Calculated properties

thermal ALD of Ru on Ru(0001) from Ru(hfac)2(CO)2, then chd, doses: 10 Pa for 2 s then 100 Pa for 10 s, with 5 s purges, chd: 1,3-cyclohexadiene, hfac: hexafluoroacetylacetonate
functional: a mean-field microkinetic model on RPBE//rev-vdW-DF2 (worse than guessing on published processes)
remark: this model missed its lab check; the model has no sink for the precursor's carbon, so any that stays limits growth; no growth of Ru, with solid C favoured; that may be false, as this functional puts deposition too far uphill
net Ru atom uptake per ALD cycle at 100 °C: 0.00 atoms/nm²
net Ru atom uptake per ALD cycle at 200 °C: 0.00 atoms/nm²
net Ru atom uptake per ALD cycle at 300 °C: 0.00 atoms/nm²
net Ru atom uptake per ALD cycle at 400 °C: 0.00 atoms/nm²